* perovskite SrTiO3 with 6 Ca for Sr in 8 formula units, one quasi-random cell, stress-free: LDA (remark: not checked against measurements; the perovskite cell's tilts and polarity may come from its cation order) energy with respect to 0.25 SrTiO$_{3}$ + 0.75 CaTiO$_{3}$ in their perovskite phases 53.6 meV per formula unit